Computed values

- interstitial H atom in the vicinity of the a-Al$_{2}$O$_{3}$/a-Si$_{3}$N$_{4}$ interface, host a-Si$_{3}$N$_{4}$, depth from interface 2: 4.0 Å, bonded neighbors: 1 N at q = +1, 1 N at q = -1: DFT-HSE06 (remark: one site in one model; the H stays a proton, with its electrons on the stack's own atoms; this method missed its lab check) +1/-1 CTL referenced to the VBM of amorphous Si$_{3}$N$_{4}$ 2.86 eV, E$_{CBM}$(a-Si$_{3}$N$_{4}$) − ε(+1/-1) 1.58 eV, +1/-1 CTL referenced to the VBM of amorphous Al$_{2}$O$_{3}$ 4.99 eV, E$_{CBM}$(a-Al$_{2}$O$_{3}$) − ε(+1/-1) 0.45 eV
- phosphorus on the silicon site near the SiO$_{2}$/Si$_{3}$N$_{4}$ interface, site in the amorphous SiO$_{2}$ film, 0.9 Å off interface 2, bonds to 1 nitrogen and 3 oxygen: HISS (remark: one site in one model; a metastable level in HSE06; the same calculation in HSE06 missed its lab check) +1/0 CTL referenced to the VBM of amorphous Si$_{3}$N$_{4}$ 3.21 eV, 0/-1 CTL referenced to the VBM of amorphous Si$_{3}$N$_{4}$ 2.85 eV